Calculated properties

HISS predicts that an O vacancy with added Cl near the interface of amorphous SiO2 on amorphous InGaZnO4 (5.6 Å into the amorphous SiO2 from interface 1) (remark: one site in one model; shallow levels aren't counted) has a charge state stable throughout the band gap of amorphous InGaZnO4 of 1 e.